Computed values

Calculations on Ru3Ge [Pm-3m] with HSE06 yield a bulk modulus B of 238 GPa.
With r²SCAN, we obtain for HgMg3S3Te [#156] a bulk modulus B of 52 GPa.
With MACE-MPA-0 (machine-learned potential), we obtain for ScFe5 [P6/mmm] a bulk modulus B of 124 GPa.
Calculations on MgIrLi2 [#216] with r²SCAN yield a bulk modulus B of 68 GPa.
Calculations on PtTi [#198] (using the PtAl cell parameters) with r²SCAN yield a bulk modulus B of 292 GPa.
With r²SCAN, we obtain for LuLiSn2 [#129] (using the LuZnSn2 cell parameters) a bulk modulus B of 58 GPa.
With MACE-MPA-0 (machine-learned potential), we obtain for NaCl-type ZnS a bulk modulus B of 84 GPa. As measured, it has a bulk modulus of 103.6 GPa (6-coordinate, high-pressure phase).
Calculations on MnCo4Pd4 [#139] (using the MnCo4Ni4 cell parameters) with r²SCAN yield a bulk modulus B of 417 GPa.
With r²SCAN, we obtain for MgB2Se4 [#87] (using the MgB2S4 cell parameters) a bulk modulus B of 76 GPa.
Calculations on BeAg2PbS4 [#121] with PBEsol yield a bulk modulus B of 66 GPa.
Calculations on CrRh [#51] with MACE-MPA-0 (machine-learned potential) yield a bulk modulus B of 184 GPa.
Calculations on Cd2MgSSe2 [P-3m1] with PBEsol yield a bulk modulus B of 73 GPa.
With HSE06, we obtain for MgAl2B6 [P6/mmm] a bulk modulus B of 190 GPa.
With PBEsol, we obtain for SrLiAs [#194] a bulk modulus B of 43 GPa.
Calculations on Hf6InGaN [P3m1] with PET-OMat-S (machine-learned potential) yield a bulk modulus B of 122 GPa.
With PBEsol, we obtain for Cs2AlGaS4 [#5] a bulk modulus B of 14 GPa.
With SevenNet-0 (machine-learned potential), we obtain for ZnSiO3 [#38] (using the ZnGeO3 cell parameters) a bulk modulus B of 52 GPa. When ZnSiO3 (high-pressure P21/c clinopyroxene) is measured, the bulk modulus is 68 GPa (high-pressure phase, K0 referred to zero pressure).
Calculations on Zn2SnSiO6 [#146] with HSE06 yield a bulk modulus B of 232 GPa.
With PBEsol, we obtain for tetragonal VIr a bulk modulus B of 302 GPa.
With PBEsol, we obtain for Hf6CoTe2 [#189] a bulk modulus B of 135 GPa.
Calculations on Hg3Zn2Se2Te3 [#44] with Stillinger-Weber (force field) yield a bulk modulus B of 49 GPa.
Calculations on MnNiCu5 [#8] with PET-OMat-S (machine-learned potential) (remark: not the ground state) yield a bulk modulus B of 122 GPa.
Calculations on Hg2BeSTe2 [I-4m2] with PET-MAD-S 1.6 (machine-learned potential) yield a bulk modulus B of 50 GPa.
Calculations on Ti4InP3 [P63/mmc] with PBEsol yield a bulk modulus B of 122 GPa.
With MACE-MPA-0 (machine-learned potential), we obtain for CoPt5Zn4 [#123] a bulk modulus B of 188 GPa.
With r²SCAN, we obtain for Ba4Al [#87] a bulk modulus B of 11 GPa.
With PBEsol, we obtain for ZrMn6GaSn5 [#187] (using the ZrMn6GaPb5 cell parameters) a bulk modulus B of 87 GPa.
Calculations on CaCo2Ga2 [#139] (using the CaCo2Si2 cell parameters) with PBEsol yield a bulk modulus B of 145 GPa.
With r²SCAN, we obtain for Ti3Mo5 [#123] (using the Ti3Co5 cell parameters) a bulk modulus B of 407 GPa.
Calculations on Sr3Ga2O6 [#167] with PBEsol yield a bulk modulus B of 73 GPa.
Calculations on BaCaMnO4 [#107] with PBEsol yield a bulk modulus B of 107 GPa.
With PET-OMAD-S (machine-learned potential), we obtain for Cu2Ge3 [#194] (using the Au2Ge3 cell parameters) a bulk modulus B of 32 GPa.